Calculated properties

Task: estimate the GGA-PBE result for ordered Ta₀.₅Nb₀.₅P (Imm2, No. 44) (Imm2 order with 50% unlike pairs).
Answer: total energy with respect to the Imm2 configuration with 33% unlike-atom pairs -0.663 meV per atom